Calculations on tetragonal KInTe2 in I-42d with PBE yield a net magnetization of 0.00 Bohr magnetons per atom.